Computed values

Calculations on the (001) orthorhombic Pd$_{8}$AuIn$_{2}$ surface (#71) (6.0 Å film) with HISS yield a calculated VBM–CBM gap of 0.00 eV.

Calculations on triclinic SeS$_{3}$ (#1) with r²SCAN+D3(BJ) yield a Hill shear modulus of 8.70 GPa, a Hill Young's modulus E$_{H}$ of 21.75 GPa, a mixing energy relative to Se and S in the C2/c structure of 17.79 meV atom⁻¹ and a Poisson's ratio (Hill) of 0.250.

With r2SCAN, we obtain for orthorhombic ScCuGa (#62) a D(E) averaged from about 0.4 eV below to about 0.4 eV above E$_{F}$ of 0.500 states/eV per atom.

Calculations on the (010) orthorhombic ScAsTe surface (#62) (7.8 Å film) with WC (remark: doubtful: it includes the strain energy of another functional's geometry) yield a surface energy per unit area of 1.04 J/m2.

Calculations on monoclinic MgCd$_{3}$Hf$_{4}$Pt$_{6}$ (#6) with PET-MAD-S 1.6 (machine-learned potential) yield a formation energy from the elements of -0.82 eV atom⁻¹.

Calculations on As substituting for Si (As$_{\mathrm{Si}}$) (site 1 of 3) in orthorhombic NbTi$_{5}$Si$_{6}$ (#71) (1 in 12) with r2SCAN yield a lattice constant a of 3.590 angstrom, a unit cell dimension b of 4.441 angstrom, a lattice constant c of 22.45 angstrom, a mean dopant–neighbour distance over the 12 closest atoms of 2.797 angstrom and an atomic volume change ΔΩ/Ω$_{0}$ of 1.868 %.

Calculations on the (110) tetragonal Nb$_{2}$MoNi surface (#123) (6.8 Å film) with HISS yield a work function Φ of 4.47 eV.

With HLE17, we obtain for a (001) film of Ca2ScO3 (about 10 Å thick ({110} on the underlying cubic axes), with Mg for the outermost Ca) a D(E) averaged from about 0.2 eV below to about 0.2 eV above E$_{F}$ of 0.295 states/eV per atom.

With sX-LDA, we obtain for trigonal CrGa$_{2}$S$_{4}$ (#164) a maximum spin magnetic moment on a single atom of 3.844 μB.

With HSE06, we obtain for a thin film exposing the (100) face of ZrAuCu (about 8 Å thick) a D(E) averaged from about 0.2 eV below to about 0.2 eV above E$_{F}$ of 0.368 states/eV per atom.

Calculations on monoclinic Ba$_{2}$OHI (#12) with HSE06 yield an average volume per atom of 28.9 Å3/atom.

With MACE-MPA-0 (machine-learned potential), we obtain for a neutral Cu-on-Ni antisite defect (Cu$_{\mathrm{Ni}}$) (site 1 of 3) in orthorhombic CoNi$_{3}$Cu$_{2}$Al$_{6}$ (#38) (24-atom cell, from the pure elements) a defect formation energy of 0.84 eV.

Calculations on the (110) tetragonal Zr$_{5}$RuCo$_{4}$ surface (#123) (9.0 Å film) with r²SCAN+rVV10 yield a work function Φ of 4.07 eV.

Calculations on a thin film exposing the (110) face of NiAl$_{5}$ (about 8 Å thick) with PBEsol+SOC yield a work function Φ of 4.50 eV.

Calculations on tetragonal Sn$_{3}$Ge$_{2}$Si (#119) with r2SCAN (remark: doubtful: the gap is so narrow that the bands may be crossed or inverted) yield a calculated min. direct gap of 0.042 eV.

With PET-OMat-S (machine-learned potential), we obtain for hexagonal Hf$_{2}$Mn$_{3}$Fe (#194) a formation energy from the elements of -0.31 eV atom⁻¹.

Calculations on the (010) surface of BiNbO4 (C2/c) (5.6 Å film) with HSE06 yield a surface energy per unit area of 0.71 J/m2.

With r²SCAN-L, we obtain for the (100) tetragonal MgZrRh surface (#129) (13.0 Å film) a work function Φ of 3.87 eV.

Calculations on the (10-10) surface of BaNiGa2 (R-3m) (6.0 Å film) with HSE06 (remark: doubtful) yield a D(E) averaged from about 0.2 eV below to about 0.2 eV above E$_{F}$ of 0.508 states/eV per atom.

Calculations on a neutral Cu vacancy in Cu2ZnSnS4 (P-42m) (32-atom cell, from the pure elements) with r2SCAN yield a defect formation energy of 0.84 eV.

Calculations on Ag substituting for Hg (Ag$_{\mathrm{Hg}}$) in trigonal ordered Hg$_{0.25}$Zn$_{0.75}$Se (#156) (1 in 4) with PBEsol (remark: doubtful: the moment doesn't fit the electron count, so bands are partly filled on this k-mesh) yield a net spin magnetization integrated over the cell of 0.555 μB and a maximum spin magnetic moment on a single atom of 0.085 μB.

Calculations on the neutral Li vacancy (V$_{\mathrm{Li}}$) (site 1 of 6) in monoclinic Li$_{3}$TaO$_{4}$ (#13) (48-atom cell, from the pure elements) with vdW-DF (remark: doubtful: it includes the strain energy of another functional's geometry) yield a defect formation energy of 5.01 eV.

Calculations on the (110) cubic SrPo surface (#225) (11.9 Å film) with r2SCAN yield a surface energy per unit area of 0.60 J/m2.

Calculations on trigonal TiCuAgF$_{8}$ (#156) with r2SCAN yield a D(E) averaged from about 0.4 eV below to about 0.4 eV above E$_{F}$ of 0.149 states/eV per atom, a spin polarisation near the Fermi level of -60.47 % and a maximum spin magnetic moment on a single atom of 0.826 μB.

Calculations on Sb substituting for W in D019 WIr3 (P63/mmc) (25% Sb) with r2SCAN yield a lattice constant a of 5.530 angstrom, a lattice constant c of 4.437 angstrom, a mean dopant–neighbour distance over the 12 closest atoms of 2.776 angstrom and an atomic volume change ΔΩ/Ω$_{0}$ of 1.697 %.

Calculations on the (11$\bar{2}$0) hexagonal RbCaCO$_{3}$F surface (#187) (7.7 Å film) with PBEsol yield an IP of 5.57 eV.

With HSE06, we obtain for orthorhombic Cu$_{2}$CdSiTe$_{4}$ (#42) (remark: doubtful) a conduction-band effective mass of 0.12 m0.

Calculations on a thin film exposing the (100) face of Hf$_{2}$TaSi$_{2}$ (about 14 Å thick (on the ordered crystal's own axes), with Ti for the outermost Hf) with HSE06 yield a D(E) averaged from about 0.2 eV below to about 0.2 eV above E$_{F}$ of 0.381 states/eV per atom, a spin polarisation near the Fermi level of 6.13 % and a maximum spin magnetic moment on a single atom of 0.567 μB.

Calculations on the (101) tetragonal PtAl$_{4}$Ge surface (#123) (3.4 Å film) with HISS+SOC (remark: doubtful: it includes the strain energy of another functional's geometry) yield a surface energy per unit area of 1.06 J/m2.

With r2SCAN, we obtain for Al substituting for Cu (Al$_{\mathrm{Cu}}$) in chalcopyrite CuGaS$_{2}$ (#122) (1 in 10) a lattice constant a of 5.353 angstrom, a lattice constant c of 10.67 angstrom, a mean dopant–neighbour distance over the 4 closest atoms of 2.283 angstrom and an atomic volume change ΔΩ/Ω$_{0}$ of 2.828 %.

Calculations on a neutral Pd-on-Pt antisite defect (Pd$_{\mathrm{Pt}}$) (site 1 of 2) in triclinic Pt$_{4}$Pd$_{5}$In$_{4}$ (#2) (26-atom cell) with r²SCAN-L yield a D(E) averaged from about 0.4 eV below to about 0.4 eV above E$_{F}$ of 0.414 states/eV per atom.

Calculations on the (010) monoclinic Sc$_{2}$FeSi$_{2}$ surface (#12) (5.9 Å film) with HSE06 yield a magnetic moment per atom of 0.45 μB per atom.